Calculated properties

α-cristobalite SiO2(101) surface with 4.9 single silanol groups per nm², N atom (in C9H16HfN2; bonded to 2 C and Hf; accepting an H bond from O) of the adsorbed product of the step O-Hf(C5H5)(NMe2)2* + H → O-Hf(C5H5)(NMe2)(NMeCH2)* + H2 (earlier: HfCp(NMe2)3 binds at O-H and loses NMe2 as HNMe2), coverage 0.61 per nm²; r2SCAN ΔSCF on r2SCAN+rVV10 geometries (remark: its lab check passed, but had no case like this; the product may have lower forms); core-level N 1s binding energy (from the vacuum level of the adsorbate-free surface, calibrated to one measured line) 403.51 eV